First-principles data

We ran r2SCAN+rVV10 on SiTeS [#14] (at a temperature of 600 K) and found that its median speed (heat carriers along the best direction) is 1.5 km/s and its median lifetime (heat carriers along the best direction) is 5.6 ps.